Computed values

When Ga3AlP2As2 (space group #8) (uniaxially strained by -0.75% along [001]) is calculated with PBE+D3(BJ), the strain energy is 0.446 meV atom⁻¹ and the σ_uniaxial (tensile > 0) is -0.878 GPa.
We ran PBEsol on Zr4PtZn (space group #12) ((001) plane strained biaxially by -1%) and found that its near-Fermi-level density of states (DOS, window half-width ≈ 0.2 eV) is 0.684 states/eV per atom, its strain energy is 2.606 meV atom⁻¹ and its average in-plane stress (tensile positive) is -2.114 GPa.
We ran PBE on Ca3TiCP2 (space group #187) and found that its computed energy gap is 0.00 eV.
We ran PBEsol on Hf2Au3Ga3 (space group #38) and found that its first-shell Ga bond distance (max.) is 3.125 Å.